{"formula": "amorphous SiO2 with a surface OH density of 4.1 nm⁻²", "case": "band of the bend of OH bonded to Si (the highest in wavenumber of 3 such; one mode per cell) at the reacting site after the step (O)2Hf(NEtMe)2* + H2O → (O)2Hf(NEtMe)(OH)* + HNEtMe (earlier: Hf(NEtMe)4 binds at O-H and loses NEtMe as HNEtMe, then the grafted group loses NEtMe as HNEtMe to another O-H), 1.5 nm² cell", "xc": "r2SCAN+rVV10", "remark": "such values missed their lab check in r2SCAN+rVV10; one small patch, and a learned potential made the glass; the product may have lower forms", "harm. freq. [cm-1]": 1144, "harmonic frequency with H replaced by D [cm-1]": 827}